DFT results

Mo_5 cluster on TiN(111) with F at 100% of the next-layer N sites was studied in r2SCAN+rVV10 (remark: an idealized termination; this method missed its lab check; reactions weren't searched for, so a lower one may exist), where its energy of a form that breaks surface bonds, relative to the lowest intact form equals -3.34 eV.
Within r²SCAN, an O atom (bonded to 1 In and 2 Ga at 1.84 to 2.13 Å) in amorphous In-Ga oxide (In:Ga = 1:5) (defect-free, quenched sample 2) (remark: such values missed their lab check; a learned potential made the glass) is found to have a quadrupole coupling C_Q of ¹⁷O of 5.41 MHz and a field-gradient asymmetry η of 0.63.
The band of the Si-H stretch of SiH bonded to two Cl and Ge (one mode per cell) at the reacting site after the step SiH2Cl2(g) → SiHCl2* + H* (at two bonded surface atoms (bare Ge and bare Ge)) on (110)-oriented silicon with hydrogen surface termination outside the reaction site (1.3 nm² cell) was studied in GGA-PBEsol (remark: not checked against measurements; the product may have lower forms), where its infrared intensity (per cell, field normal to the surface) equals 0.2 km/mol.
TiRuSi (titanium ruthenium silicide) (Ima2, #46) (r2SCAN structure, axes c < a < b) was studied in r2SCAN + Boltzmann transport with a constant relaxation time (remark: this method missed its lab check on Hall coefficients for a constant mean free path; a component's sign depends on the scattering that is assumed; so anisotropic that a polycrystal's value can lie far from the mean), where its ordinary weak-field Hall coefficient at 295 K (negative if electron-like) (field along a) equals -4.16 ×10⁻¹⁰ m³/C, its ordinary weak-field Hall coefficient at 295 K (negative if electron-like) (field along b) equals 8.29 ×10⁻¹⁰ m³/C, its ordinary weak-field Hall coefficient at 295 K (negative if electron-like) (field along c) equals -4.76 ×10⁻¹⁰ m³/C and its ordinary weak-field Hall coefficient at 295 K (negative if electron-like) (averaged over directions) equals -0.208 ×10⁻¹⁰ m³/C.
interstitial O near the a-HfO2/a-InGaZnO4 interface (0.5 Å into the amorphous HfO2 from interface 1, bonded to 1 O + 1 Zn at charge +2, bonded to 1 Hf + 1 In + 1 Zn at charge -2) was studied in HISS (remark: one site in one model; a metastable level in HSE06; the glass itself may hold the carrier; its depth differs with its charge; the same calculation in HSE06 missed its lab check), where its transition level above valence band of amorphous InGaZnO4 (0/-1) equals 3.09 eV.
CaPtSn (Pnma) (r2SCAN structure, axes b < a < c) was studied in GGA-PBEsol, where its ballistic conductance per area (across the (111) plane) equals 0.396 ×10¹⁵ S/m².
the CCH2CH2CH(O)CHCH2CH2CH ring adsorbed on Ru(0001) was studied in rev-vdW-DF2 (remark: this method missed its lab check), where its formation energy (against H2O(g), CH4(g) and H2(g)) equals 6.35 eV.
Within PBEsol ΔSCF on r2SCAN+rVV10 geometries, a Ru atom (bonded to 7 C, and to Mo of the surface) of intact adsorbed tricarbonyl(1,3-cyclohexadiene)ruthenium on Mo(110) (clean surface) (coverage 0.89 per nm²) (remark: not checked against measurements; less sure for a transition metal in a compound) is found to have a core-level Ru 3d5/2 binding-energy shift (relative to Ru bonded to 7 C in gaseous Ru(chd)(CO)3, after adding the adsorbate-free surface's work function) of -1.91 eV.
A Zn atom (bonded to 5 O; 3.76 Å from the defect) at interstitial H (charge -1; as H on metal; nearest metals Ga at 1.6 Å, Zn at 2.4 Å, Ga at 3.0 Å, Ga at 3.2 Å and Zn at 3.3 Å) in amorphous ternary oxide containing gallium and zinc in a mole ratio of 1 to 1 was studied in r²SCAN (remark: such values missed their lab check; a learned potential made the glass; usually not the lowest form at this charge), where its quadrupole coupling C_Q of ⁶⁷Zn equals 25.5 MHz and its field-gradient asymmetry η equals 0.51.
Within r²SCAN, P-4m2 Si3Ge doped with 1.5×10²¹ cm⁻³ B (12.5% of the Ge sites) (ordered alloy, periodic array of neutral dopants, at the undoped r2SCAN lattice) (remark: the same calculation in HSE06 missed its lab check) is found to have a change from spin-orbit coupling in the optical effective mass (undoped host with as many holes in rigid bands) of 2 %.
the gas-phase dissociative ionization e⁻ + AlH2Ph → AlHPh + H⁺ + 2 e⁻ was studied in PBE0-D3(BJ)//ωB97X-D3(BJ) (remark: not checked against measurements), where its thermochemical threshold energy at 0 K equals 17.05 eV.
The step along [011] on the Al-ended (100) surface of RuAl (Pm-3m) (unreconstructed, one layer high, from the vicinal (3 -1 1) surface with terraces 6.3 Å wide, second lowest-energy edge termination in PBEsol at midway chemical potentials, whose least coordinated atom is Al with 4 neighbours, with 1 more Al atom per period than the crystal and its terraces would have) was studied in r2SCAN+rVV10 on rescaled PBEsol geometries (remark: such dipoles came out smaller than the few measured ones), where its step dipole moment per period (positive if it lowers the work function) equals -0.626 D.